SnHfO3 (space group R-3, No. 148), two-dimensional (2D) nanosheet, 1 layer / rev-vdW-DF2 (remark: doubtful: two programs disagree under rev-vdW-DF2) / computed min. direct gap: 3.906 eV